Calculated properties

formula; space group; functional; E_f [eV per atom]
trisodium yttrium hexafluoride; Fm3̄m, no. 225; SevenNet-0 (machine-learned potential); -3.11